Simulation summary

Formula  Symmetry  Case  Theory  Remark  Result
Ir3Zn7  C2/m  (100) surface, 13.3 Å film  DFT-r2SCAN  -  surface energy 1.83 J/m²
Ni2AuIn2  P3m1  Cu substituting for Ni (next to 6 Au, 2 In and 3 Ni), 1 in 12  r²SCAN+SOC  -  density of states within about 0.4 eV of the Fermi level 0.506 states/eV per atom
Zn₂AgZr₃  P4/mmm, No. 123  neutral Zn vacancy (V_Zn), 24-atom cell, from the pure elements  SevenNet-0 (machine-learned potential)  doubtful: it relaxed to a cell whose proportions differ from the given one's by over 8%  formation energy 1.61 eV
RbSe  P-62m, No. 189  -  SevenNet-0+D3(BJ) (machine-learned potential)  -  volume 38.1 Å³ per atom
Pd₂FeO₆  P-31m, No. 162  two-dimensional structure, 1 layer  rVV10  doubtful  formation energy -0.66 eV per atom
Al₄ScLa₃O₁₂  Im-3m, No. 229  -  DFT-PBEsol  doubtful: the cell and its end members may not have kept one structure  energy of mixing from LaAlO3 and ScAlO3 in the Pm-3m structure 9.979 meV/atom
GaAl₂Mn₆B₆  C2/m, No. 12  -  optPBE-vdW  -  net magnetic moment 0.13 μB per atom
CuIrMg₄  P4/mmm, No. 123  -  r²SCAN+SOC  -  density of states within about 0.4 eV of the Fermi level 0.279 states/eV per atom
Ru2Co3  -  (001) film, about 13 Å thick ({110} on the underlying cubic axes)  DFT (LDA)  -  work function 4.89 eV
(110) Al₂GeS surface  I-42d, No. 122  3.9 Å film  DFT-r2SCAN  -  mean distance to the nearest neighbour 2.342 Å; distance between the film's outermost nuclei 3.086 Å; shortest distance between two atoms 2.269 Å
SnZnRhRu  F-43m, No. 216  -  DFT-PBEsol  -  elastic constant C44 106.0 GPa; Poisson's ratio (Hill average) 0.303; longitudinal speed of sound in a polycrystal 5.447 km/s; transverse speed of sound in a polycrystal 2.895 km/s; elastic Debye temperature 393.3 K
Zr2Pt2Ga  C2/c  (010) surface, 5.6 Å film  HSE12  doubtful: it includes the strain energy of another functional's geometry  surface energy 1.82 J/m²
(101) Al₄Mo₂Sc surface  I4/mmm, No. 139  4.1 Å film  SG4  -  theoretical band gap 0.00 eV
(110) NiPt₂Fe₃ surface  P4/mmm, No. 123  3.7 Å film  DFT-PBEsol  -  work function 4.98 eV
CoMg₇Ge₆O₂₁  R-3, No. 148  middle pair  r²SCAN+rVV10  -  net spin moment of the cell 10 μB; largest spin moment on one atom 3.231 μB
CoNbTiSi₂  C2/m, No. 12  -  DFT-r2SCAN  -  mean distance from Ti to its 16 nearest neighbours 2.883 Å
Hf5Fe4Pd  P4/mmm  (110) surface, 8.7 Å film  DFT-HSE06  -  work function 4.33 eV
Pd5Al2  C2/c  (001) surface, 10.7 Å film  DFT-PBEsol  -  surface energy 1.83 J/m²
Pb2As3O6Br  P21/m  S substituting for Br, 1 in 4  DFT-PBEsol  -  net spin moment of the cell 1 μB; largest spin moment on one atom 0.448 μB
(110) AlCoVTi surface  F-43m, No. 216  6.3 Å film  DFT (LDA)  doubtful: it includes the strain energy of another functional's geometry  surface energy 2.53 J/m²
Mg₂AuPt  R-3m, No. 166  -  DFT-r2SCAN  -  volume 17.1 Å³ per atom
Pd₂Pt₃Ba₈  C2/m, No. 12  -  DFT-HSE06  -  theoretical band gap 0.00 eV
tetragonal perovskite TiPbO₃  -  Si replacing O (Si_O) (1-fold site), 1 in 18  DFT-PBEsol  -  net spin moment of the cell 2 μB; largest spin moment on one atom 0.482 μB
Y3Rh2Au3  -  (10-10) film, about 12 Å thick (on the ordered crystal's own axes), with Co for the outermost Rh  DFT-PBEsol  -  mean distance to the nearest neighbour 2.705 Å; height between the outermost atoms 10.57 Å; distance from a replaced site to the nearest atom of the rest of the film 2.574 Å